{"compound": "tetragonal ordered PbS0.2Se0.4Te0.4", "space_group": "I4mm", "method": "PBEsol", "calculated electronic band gap [eV]": 0.31}
{"compound": "hexagonal Ca2AuCuP2", "space_group": "P-6m2", "system": "-0.5% biaxial strain in the (10-10) plane", "method": "LAK", "calculated electronic band gap [eV]": 0.00}
{"compound": "cubic LaInF6", "space_group": "Fm-3m", "system": "+2% biaxial strain in the (001) plane", "method": "HSE06", "calculated electronic band gap [eV]": 8.00}
{"compound": "monoclinic Au2AgPdIn2", "space_group": "C2", "method": "HSE06", "calculated electronic band gap [eV]": 0.00}
{"compound": "LuZnAl", "space_group": "Imma", "method": "HSE06", "calculated electronic band gap [eV]": 0.00}
{"compound": "orthorhombic V3CrB2", "space_group": "Fmm2", "method": "HSE06", "calculated electronic band gap [eV]": 0.00}
{"compound": "orthorhombic V2Rh3", "space_group": "Immm", "system": "at 8 GPa", "method": "HSE06", "calculated electronic band gap [eV]": 0.00}
{"compound": "monoclinic In3SiCN3", "space_group": "Pm", "system": "on the lattice of Ga3SiCN3", "method": "HSE06", "calculated electronic band gap [eV]": 3.00}
{"compound": "YVO4", "space_group": "I41/amd", "system": "at 6 GPa", "method": "r²SCAN", "calculated electronic band gap [eV]": 3.34, "observed": "YVO4 (I41/amd) at ambient pressure: band gap 3.7 eV (phosphor host, Eu activated)"}
{"compound": "cubic LaAu4In", "space_group": "F-43m", "method": "SOGGA", "calculated electronic band gap [eV]": 0.00}
{"compound": "RbBa2TaO5", "space_group": "Immm", "method": "HSE06", "calculated electronic band gap [eV]": 4.80}
{"compound": "monoclinic Au3Sn6BiSb2", "space_group": "C2/m", "system": "-1.5% uniaxial strain along [001]", "method": "HSE06", "calculated electronic band gap [eV]": 0.00}
{"compound": "tetragonal VAu", "space_group": "P4/mmm", "system": "on the lattice of VPt", "method": "HSE06", "calculated electronic band gap [eV]": 0.00}
{"compound": "orthorhombic ordered Ta0.75Nb0.25W1.5Mo0.5", "space_group": "Immm", "method": "PBEsol", "calculated electronic band gap [eV]": 0.00}
{"compound": "rhombohedral Y2IrNi3", "space_group": "R-3m", "method": "revTPSS", "calculated electronic band gap [eV]": 0.00}
{"compound": "tetragonal LiAg3I4", "space_group": "I-42m", "method": "HSE06", "calculated electronic band gap [eV]": 3.09}
{"compound": "rhombohedral ordered In0.75Al0.25P0.75As0.25", "space_group": "R3m", "method": "MN15-L", "calculated electronic band gap [eV]": 1.63}
{"compound": "monoclinic CoNi3Al2", "space_group": "P2/m", "method": "HSE06", "calculated electronic band gap [eV]": 0.00}
{"compound": "rhombohedral perovskite potassium metaniobate", "system": "-0.75% uniaxial strain along [1-100]", "method": "mBJ", "calculated electronic band gap [eV]": 2.88}
{"compound": "tetragonal CuBiO4", "space_group": "I-4", "method": "HSE06", "calculated electronic band gap [eV]": 1.70}
{"compound": "hexagonal AuCuIn2O4", "space_group": "P-6m2", "method": "SCAN0", "calculated electronic band gap [eV]": 2.17}
{"compound": "wurtzite GaN", "space_group": "P63mc", "method": "evGW0@r2SCAN", "calculated electronic band gap [eV]": 3.46, "observed": "band gap 3.39 eV (bulk)"}
{"compound": "orthorhombic SbNbO4", "space_group": "Cmc2_1", "system": "-1.6% biaxial strain in the (001) plane", "method": "SG4", "calculated electronic band gap [eV]": 2.11, "observed": "unstrained SbNbO4 (Pna21): band gap 3.12 eV (powder)"}
{"compound": "monoclinic TiSnSe4", "space_group": "C2/m", "system": "+1.2% biaxial strain in the (100) plane", "method": "HSEsol+SOC", "calculated electronic band gap [eV]": 0.00}